Simulation summary

crystal	symmetry	method	result
tetragonal lithium metaborate	-	the RPA on two polymorphs (on PBEsol's orbitals)	ΔE_RPA (this structure minus the other) -27 meV atom⁻¹
NaH6TeO6F	R3	r²SCAN+rVV10	formation energy from the elements -1.33 eV per atom
Sr2CaAsN	Imma, #74	DD-RSH-CAM with spin-orbit coupling	theoretical E_g^dir − E_g (DD-RSH-CAM) 0.00 eV
CaPbMnO4	Aea2, #41	r²SCAN	theoretical band gap 0.14 eV